Calculated properties

interstitial H near the interface of SiO2 on Si0.75Ge0.25(001) strained to Si, 0.6 Å into the amorphous SiO2 from interface 1, bonded to 1 Si at charge +1, bonded to 1 Si at charge -1 by HSE06 (remark: one site in one model; shallow levels aren't counted; includes a wider rearrangement of the stack; its rebonding leaves an atom further out short of a bond) => energetically favoured charge state with E_F at the top of the Si0.75Ge0.25 valence band 1 e, stable charge state at the CBM of Si0.75Ge0.25 0.00 e